Formula & Space group & Theory & Remark & Formation enthalpy [eV atom⁻¹] & lab value \\
\hline
Hg₈S₃Se₅ & R3m & DFT (PBEsol) & - & -0.2 & - \\
GeNi₂SiTi₂ & P4mm & r²SCAN-L & - & -0.7 & - \\
indium gallium aluminum arsenide InGa₃AlAs₅ & R3m & r2SCAN meta-GGA & - & -0.5 & - \\
barium lanthanum nitride BaLaN & P4/nmm & r2SCAN meta-GGA & - & -0.9 & - \\
Y-Cu-Au compound Y₂CuAu & Fm-3m & DFT-LDA & - & -0.6 & - \\
AgBaScSeTe₂ & Cmcm & r2SCAN meta-GGA & - & -1.5 & - \\
AlB2-type hafnium diboride & P6/mmm & r2SCAN meta-GGA & - & -1.1 & formation enthalpy = -326.4 kJ/mol \\
Y-Ru-Ir-Ga compound YRuIrGa₂ & I-4m2 & PET-OMat-S (machine-learned potential) & - & -0.6 & - \\
AsFrNa₂Se₄ & I-42m & r2SCAN meta-GGA & - & -0.9 & - \\
scandium bismuth telluride Sc₄Bi₃Te & Cmmm & DFT (PBEsol) & - & -0.9 & - \\
Hf3Pt2Au & P4/mmm & r2SCAN meta-GGA & - & -0.8 & - \\
Ca-Zr-Pt-Sn compound CaZrPt₂Sn & I-4m2 & r2SCAN meta-GGA & - & -0.9 & - \\
Ga₂In₂S₂SeTe & Cm & rVV10 & - & -0.5 & - \\
Tl2TaSI5 & I4mm & optB88-vdW & - & -0.9 & - \\
potassium lithium niobium oxide K₂LiNbO₄ & I-4 & DFT (PBEsol) & - & -2.3 & - \\
magnesium indium telluride & P-42m & BLYP & - & -0.6 & - \\
Pt-Pd-Mg compound PtPd₂Mg & P4/mmm & r2SCAN meta-GGA & - & -0.5 & - \\
barium platinum silicide Ba₂PtSi & R3m & HSE06 hybrid DFT & doubtful: it includes the strain energy of another functional's geometry & -0.7 & - \\
MgPt6Sn & P4/mmm & r2SCAN meta-GGA & - & -0.5 & - \\
Cd₄SeTe₃ & Amm2 & DFT (PBEsol) & - & -0.4 & - \\
Mo4Rh3Pt & Cmm2 & PET-OMat-S (machine-learned potential) & - & -0.3 & - \\
zirconium titanium silicide ZrTiSi₂ & Pmc2₁ & r²SCAN+rVV10 & - & -0.9 & - \\
Li₃NbSe₃Te & R3m & r2SCAN meta-GGA & - & -1.1 & - \\
Ni-Al compound NiAl₄ & I4/mmm & MS1 & - & -0.3 & - \\
cadmium orthosilicate & P-3m1 & DFT (PBEsol) & - & -1.8 & - \\
mercury gallium aluminum selenide HgGaAlSe₄ & I-4 & PET-OMAD-S+D3(BJ) (machine-learned potential) & - & -0.5 & - \\
cesium potassium indium chloride CsK₂InCl₄ & P2/m & r²SCAN+rVV10 & - & -1.9 & - \\
potassium indium selenide KInSe₂ & I-4m2 & TPSS & - & -0.9 & - \\
Ge2Sn2S3Se & Cm & SevenNet-l3i5 (machine-learned potential) & - & -0.3 & - \\
AsPS₆Ti & R3 & rVV10 & - & -0.6 & - \\
CsRbSiH6 & F-43m & RPA@r²SCAN & - & -0.3 & - \\
Y6Si3Te2S & C2/m & r2SCAN meta-GGA & - & -1.3 & - \\